At the DD-PBE0 on HSE06 geometries level, the complex formed by substitutional chlorine on the oxygen site and substitutional niobium on the zirconium site in baddeleyite (ZrO2) (charge 0, spin 1, on the O site with 3 Zr at a mean 2.09 Å, about C1 symmetry, nucleus: Cl with 1 Nb at 2.36 Å, 2 Zr at 2.44 to 2.62 Å and 3 O at 2.65 to 2.71 Å, part of the defect, 2.36 Å from the atom with the most spin) shows a quadrupolar coupling constant CQ of chlorine-35 of 10.7 MHz and a local spin population from Voronoi analysis of 0.054 electrons.
At the rev-vdW-DF2 level, SiH4* dissociation to SiH3* + H* on Cl/Rh(211) with 5.6 Cl atoms/nm² (slab area 1.07 × 10⁻¹⁴ cm² per cell) (remark: this method missed its lab check on clean surfaces' barriers; any barrier to entering the layer is left out; no saddle, as the path falls straight to the products; the top lies below the separated reactants or products) shows an E_max of the proposed path vs. gas-phase reactant of -0.25 eV.
At the rev-vdW-DF2//r²SCAN+rVV10 level, the etch step (*O)3SiF + HF(g) + HF(g) → (*O)2SiF2 + *OH + HF(g) (HF breaking the Si-O back bond, with a second HF as the proton's relay) on OH-covered SiO2 (101) surface (α-cristobalite model) with 4.9 (Si-O)3Si-OH groups per nm² (periodic surface cell, 1.63 nm² in area) (remark: r2SCAN+rVV10 missed its lab check on barriers) shows a reaction barrier with respect to the adsorbed reactant of 1.46 eV, a transition state energy with respect to the separated reactants of 0.25 eV and a reverse reaction barrier with the products still adsorbed of 0.36 eV.
According to LDA on r²SCAN+rVV10 geometries, a T-phase (P42/nmc) Hf0.5Zr0.5O2 (101) film with 6 layers of metal ions and vacuum on both sides (hkl for a, b, c = 3.6, 3.6, 5.2 Å, Hf and Zr on alternating planes, no adsorbates, 2 Sm_Hf and 1 V_O in each 45 Å² surface cell, dopants in the first subsurface cation layer) (remark: not checked against measurements) has a Sm substitution energy, bixbyite-structure Sm2O3 consumed and monoclinic HfO2 produced of -0.766 eV per Sm and a change in E_vac(dopant side) − E_vac(far side) due to doping of -1.15 eV.
According to ωB97X-D3(BJ), gaseous NbCl5(py) (name: pentachloro(pyridine)niobium) has a Hirshfeld partial charge on niobium of 0.71 e, a lowest Hirshfeld (stockholder) charge at any one chlorine centre of -0.20 e, a highest net charge on an individual chlorine atom from Hirshfeld population analysis of -0.13 e and a Hirshfeld charge on the pyridine ligand of 0.22 e.
At the r2SCAN level, interstitial Pt in luzonite Ga3AlAs4 (space group P-43m) (an ordered alloy) (remark: the spin is unsure; a lower state may be missing) shows an unpaired electron number in the q = +1 state of 1, an unpaired electron number in the q = 0 state of 0.0 and an on-site magnetic moment of Pt in the +1 charge state, integrated over the PAW sphere of 0.22 Bohr magnetons.
According to r²SCAN with semicore states, an O atom (bonded to 1 In and 3 Zn at 1.92 to 2.12 Å) in amorphous phase of In-Ga-Zn-O with 4:1:1 cation stoichiometry (defect-free, melt-quenched sample 7) (remark: such values missed their lab check; a learned potential made the glass) has a C_Q (e²qQ/h) of ¹⁷O of 3.46 MHz.
At the PW6B95-D3(BJ)//ωB97X-D3(BJ) level, the gas-phase protolysis Ru(C2H5)Cp(CO)2 + CH3SH → Ru(CH3S)Cp(CO)2 + C2H6 (remark: the same calculation in ωB97M-V missed its lab check on transition metals' reaction enthalpies) shows a H(products) − H(reactants) at 298 K of -85.6 kJ/mol.